Calculations on solid Cr(C6H5Cl)(CO)3 (C6H5Cl has SMILES Clc1ccccc1) (molecular crystal, space group P212121, 4 formula units per primitive cell) with PBE0-D4//rev-vdW-DF2 (remark: the same calculation in rev-vdW-DF2 missed its lab check on differences between like compounds) yield a static sublimation energy without vibrational contributions of 103.1 kJ mol⁻¹, a ΔH_subl at T = 298 K of 97.1 kJ mol⁻¹ and a D4 London dispersion contribution to the sublimation energy (no vibrations) of 90.5 kJ mol⁻¹.
With r2SCAN, we obtain for the Si–Si complex (Si_Al–Si_Al) in zinc-blende aluminum arsenide (charge 0, Cs symmetry, local vibrational mode: the 5th highest of 6 found about its light atoms, mostly of atoms other than the defect's Si and Si, in a phonon gap) (remark: its lab check passed, but had no case like this; the defect has a further local mode, which wasn't calculated) a mode frequency (harmonic) of 296 cm-1 and a harmonic LVM frequency (²⁸Si → ³⁰Si at both defect Si atoms) of 295 cm-1.